* BaGe2Sn2 (I4/mmm, tetragonal), (100) surface plane, 4.9 Å film: r²SCAN γ_surf 0.38 J m⁻²
* S5Se5Sn4V (P3m1, trigonal), neutral point defect Vac_{Sn} (site 3 of 4), 45-atom cell, from the pure elements: HSE06+D3(BJ) (remark: doubtful: it includes the strain energy of another functional's geometry) E_form 5.97 eV
* MnS4Sc2 (I4_1/amd, tetragonal): r2SCAN-L (remark: not the ground state) computed widest DOS gap near the Fermi level E_F 0.763 eV, computed HOMO-LUMO energy gap ΔE_HL 0.763 eV
* Ni5PdSe5Te3 (Cm, monoclinic): mBEEF (remark: doubtful: it includes the strain energy of another functional's geometry) energy of mixing ΔE_mix (reference states: PdNi5Se8 and PdNi5Te8, both in space group F-43m) 15.84 meV/atom
* AlBaGa3 (I4mm, tetragonal): r²SCAN formation energy -0.46 eV/atom
* CGe4Si5 (Cm, monoclinic), point defect Al_{Si} (site 4 of 5), 1 in 20: GGA-PBEsol D(E) averaged from about 0.4 eV below to about 0.4 eV above E_F 0.115 states/eV per atom
* SrMg6Al2 (P4/mmm), neutral Mg vacancy (site 2 of 3), 72-atom cell, from the pure elements: optB88-vdW (remark: doubtful: it includes the strain energy of another functional's geometry) E_form 0.68 eV
* delafossite YCuO2 (R-3m), Rh substituting for Cu, 1 in 7: r²SCAN net spin magnetization integrated over the cell 2 μ_B, maximum atom-resolved spin moment 1.381 μ_B